| crystal | space group | system | method | remark | result |
|---|---|---|---|---|---|
| Sb | P63/mmc | - | LDA | - | near-Fermi-level density of states (DOS, window half-width ≈ 0.4 eV) 0.644 states/eV per atom |
| AuAg2Cu2In7 | P2 | -3% biaxial strain in the (001) plane | r²SCAN | - | near-Fermi-level density of states (DOS, window half-width ≈ 0.4 eV) 0.331 states/eV per atom; mean in-plane stress (negative in compression) -2.695 GPa |
| ZrTi3S8 | C222, No. 21 | - | GGA-PBE | - | near-Fermi-level density of states (DOS, window half-width ≈ 0.4 eV) 0.203 states/eV per atom |
| B27-titanium monoboride | - | - | WC+SOC | - | near-Fermi-level density of states (DOS, window half-width ≈ 0.4 eV) 0.534 states/eV per atom |
| W2MoS6O3 | Cmmm, No. 65 | - | r²SCAN | - | near-Fermi-level density of states (DOS, window half-width ≈ 0.4 eV) 0.253 states/eV per atom |
| Mo3VS7Se | P3m1, No. 156 | biaxially strained by -1% in the (0001) plane | LDA | - | near-Fermi-level density of states (DOS, window half-width ≈ 0.4 eV) 0.226 states/eV per atom; maximum local spin moment 0.003 μB |
| Ti2ZrNbGe2Si6 | C222, No. 21 | - | r²SCAN | - | near-Fermi-level density of states (DOS, window half-width ≈ 0.4 eV) 0.279 states/eV per atom |
| W3NbS8 | P-6m2, No. 187 | - | PBE+D3(BJ) | doubtful | near-Fermi-level density of states (DOS, window half-width ≈ 0.4 eV) 0.188 states/eV per atom |
| L10 IrMn | P4/mmm | +2.4% biaxial strain in the (110) plane | SCAN | - | near-Fermi-level density of states (DOS, window half-width ≈ 0.4 eV) 1.116 states/eV per atom; maximum local spin moment 3.355 μB |
| Al6N5P | P3m1 | - | RPBE | - | near-Fermi-level density of states (DOS, window half-width ≈ 0.4 eV) 0.069 states/eV per atom |
| Ba4Sn3PbO12 | Im-3m, No. 229 | - | LDA | - | near-Fermi-level density of states (DOS, window half-width ≈ 0.4 eV) 0.063 states/eV per atom |
| Pt4SSe4Te3 | Cm, No. 8 | (001) in-plane biaxial strain of +3.6%, no out-of-plane cell relaxation | PBE+D3(BJ) | doubtful | near-Fermi-level density of states (DOS, window half-width ≈ 0.4 eV) 0.327 states/eV per atom |
| Fe3Pt6Ni2Ag | C2/m, No. 12 | - | GGA-PBE | - | near-Fermi-level density of states (DOS, window half-width ≈ 0.4 eV) 0.911 states/eV per atom; DOS spin polarization near E_F -51.14 %; maximum local spin moment 3.213 μB |
| AlB2P3 | P-6m2 | - | revPBE+D3(BJ) | - | near-Fermi-level density of states (DOS, window half-width ≈ 0.4 eV) 0.240 states/eV per atom |
| SbVTe4 | Pmn21 | -3% biaxial strain in the (001) plane | vdW-DF-C09 | - | near-Fermi-level density of states (DOS, window half-width ≈ 0.4 eV) 0.672 states/eV per atom |
| stage-1 rubidium graphite | - | P = 4 GPa | LDA | doubtful | near-Fermi-level density of states (DOS, window half-width ≈ 0.4 eV) 0.177 states/eV per atom |
| VTaO4 | I-4m2, No. 119 | ferromagnetically ordered | LDA | - | near-Fermi-level density of states (DOS, window half-width ≈ 0.4 eV) 0.487 states/eV per atom; DOS spin polarization near E_F 89.54 %; maximum local spin moment 1.601 μB |
| VNbO4 | Cmmm, No. 65 | ferromagnetically ordered | r²SCAN | - | near-Fermi-level density of states (DOS, window half-width ≈ 0.4 eV) 0.420 states/eV per atom; DOS spin polarization near E_F 83.56 %; maximum local spin moment 1.326 μB |
| Ga4PAsSb2 | P1, No. 1 | Cm ordered phase, 46% dissimilar pairs | LDA | - | near-Fermi-level density of states (DOS, window half-width ≈ 0.4 eV) 0.050 states/eV per atom |
| LiFe6Ga4 | R-3m, No. 166 | biaxially strained by -1.5% in the (0001) plane | PW91 | - | near-Fermi-level density of states (DOS, window half-width ≈ 0.4 eV) 0.562 states/eV per atom; DOS spin polarization near E_F -29.13 %; maximum local spin moment 1.965 μB |
| NbW | R-3m | - | GGA-PBE | - | near-Fermi-level density of states (DOS, window half-width ≈ 0.4 eV) 0.694 states/eV per atom; E − E(Cmmm ordering) 1.650 meV/atom |
| Pt2S2SeTe | P3m1 | - | LDA | doubtful | near-Fermi-level density of states (DOS, window half-width ≈ 0.4 eV) 0.621 states/eV per atom |
| TlIn | R-3m, No. 166 | - | GGA-PBEsol | - | near-Fermi-level density of states (DOS, window half-width ≈ 0.4 eV) 0.539 states/eV per atom |
| potassium tetrafluoroargentate(II) | Cmmm, No. 65 | - | rev-vdW-DF2 | doubtful | near-Fermi-level density of states (DOS, window half-width ≈ 0.4 eV) 0.443 states/eV per atom |